Calculated properties

Q: What does r2SCAN meta-GGA give for a CoCrPt2(100) slab (I4/mmm) (thickness t = 5.6 Å) (remark: not the ground state)?
A: The surface energy is 2.1 J/m2.